{"formula": "MgSi₂O₅", "sg": "Cmcm, no. 63", "case": "(001) slab, 19.2 Å thick film", "xc": "MS0", "ionisation energy [eV]": 7.48}
{"formula": "AlBN2", "sg": "R3m", "case": "(11-20) surface, 8.5 Å film", "xc": "HSE06", "ionisation energy [eV]": 5.78}
{"formula": "Ca₂CrN₃", "sg": "P-1, no. 2", "case": "(100) slab, 4.7 Å thick film", "xc": "PBEsol", "ionisation energy [eV]": 2.77}
{"formula": "Cd₃Hg₂STe₄", "sg": "R3m, no. 160", "case": "(11-20) slab, 6.8 Å thick film", "xc": "LDA", "ionisation energy [eV]": 5.39}